| Compound | Space group | System | Theory | Remark | Defect formation energy [eV] |
|---|---|---|---|---|---|
| nickel oxide (NiO) | R-3m | neutral Ni monovacancy, 28-atom cell, O-rich | AM05 | doubtful: it includes the strain energy of another functional's geometry | -1.43 |
| 2H-silicon carbide | P6<sub>3</sub>mc | neutral C on the Si site, 36-atom cell, Si-rich | SCAN | doubtful: it includes the strain energy of another functional's geometry | 4.81 |
| TiTa2N3 | I4/mmm | neutral Ti-on-Ta antisite, 30-atom cell, from the pure elements | PBEsol | - | -1.92 |
| ordered AlAs<sub>0.5</sub>Sb<sub>0.5</sub> | R3m | neutral Al monovacancy (next to 1 As and 3 Sb), under +1.5% of biaxial strain in the (0001) plane ({111} on the underlying cubic axes), 52-atom cell, from the pure elements | PET-OMAD-S (machine-learned potential) | - | 2.39 |
| tetragonal SrTiO3 | I4/mcm | neutral Ti-on-Sr antisite, 40-atom cell, from the pure elements | PBEsol | - | 3.94 |
| InAlN2 | P3m1 | neutral Al vacancy, 36-atom cell, from the pure elements | TPSS | doubtful: it includes the strain energy of another functional's geometry | 8.52 |
| ordered GeS<sub>0.25</sub>Se<sub>0.375</sub>Te<sub>0.375</sub> | Pm | neutral Te self-interstitial, 32-atom cell, from the pure elements | LDA | doubtful: it includes the strain energy of another functional's geometry | 0.79 |
| orthorhombic MgGeN2 | Pna21 | neutral Ge interstitial, 32-atom cell, from the pure elements | rVV10 | doubtful: it includes the strain energy of another functional's geometry | 7.57 |
| ordered Sn<sub>0.5</sub>Si<sub>0.5</sub>C | P6<sub>3</sub>mc | neutral Si self-interstitial, 32-atom cell, from the pure elements | r2SCAN | doubtful: it includes the strain energy of another functional's geometry | 6.68 |
| alpha-quartz GeO2 | P3221 | neutral O vacancy, 27-atom cell, Ge-rich | r2SCAN | doubtful: it includes the strain energy of another functional's geometry | 0.59 |
| Li5CuCl6 | P3m1 | neutral Li vacancy (site 3 of 5), 36-atom cell, from the pure elements | SevenNet-0 (machine-learned potential) | - | 2.93 |
| Hf<sub>2</sub>Al<sub>3</sub> | Fdd2 | neutral Al self-interstitial, 30-atom cell, Hf-rich | PBEsol | - | 3.89 |
| In4Ga3AlN8 | P3m1 | neutral In-on-Ga antisite (site 3 of 3), 48-atom cell, from the pure elements | r2SCAN | - | 0.83 |
| Tc2Al | I4/mmm | neutral Tc vacancy, 27-atom cell, Al-rich | PBEsol | - | 2.58 |
| ordered InP<sub>0.5</sub>As<sub>0.5</sub> | P1 | neutral In monovacancy (site 3 of 6), 24-atom cell, from the pure elements | PBEsol | doubtful | 3.36 |
| HfTa<sub>2</sub>Nb<sub>3</sub>N<sub>6</sub> | Pm | neutral N monovacancy (next to 3 Nb and 3 Ta), 24-atom cell, from the pure elements | PBEsol | - | 2.87 |